Computed values

Formula & System & Method & Remark & Result \\
\hline
Mo adatom on the Mo/Si-terminated (110) surface of C11b MoSi$_2$ & ideal cut & RPBE + transition-state theory with r2SCAN vibrations & the same calculation in r2SCAN missed its lab check on pure metals' adatoms; its lowest form is Mo on Si's site plus Si adatom; uses lower magnetic states in which it wasn't relaxed; this ideal face wouldn't be stable in equilibrium & log10 of the defect's own diffusion coefficient in cm²/s at 300 °C (along [-110]) -17.8 \\
Si adatom on the Si/W-terminated (103) surface of C11b WSi$_2$ & ideal cut & PBEsol + transition-state theory with r2SCAN vibrations & the same calculation in r2SCAN missed its lab check on pure metals' adatoms; this ideal face wouldn't be stable in equilibrium & log10 of the defect's own diffusion coefficient in cm²/s at 300 °C (across [010]) -9.4 \\
the La adatom on Si-terminated ThSi2-type LaSi2(101) & top atoms shifted to the lowest form found in the cut's own cell & RPBE + transition-state theory with r2SCAN vibrations & the same calculation in r2SCAN missed its lab check on pure metals' adatoms; its lowest form is La on Si's site plus Si adatom; a lower path may exist; this form of the face wouldn't be stable in equilibrium & log10 of the defect's own diffusion coefficient in cm²/s at 300 °C (along [010]) -9.6; log10 of the surface mass-transport diffusivity δD in cm³/s at 100 °C (along [010], stoichiometric crystal) -37.2; log10 of the surface mass-transport diffusivity δD in cm³/s at 300 °C (along [010], stoichiometric crystal) -27.8; log10 of the surface mass-transport diffusivity δD in cm³/s at 400 °C (along [010], stoichiometric crystal) -25.2 \\